Simulation summary

## BiNbO4(1 0 0) slab in #15, terminated by half a plane of Bi, with O beneath, from the bulk band edges
HSE06 results
ionization energy: 5.19 eV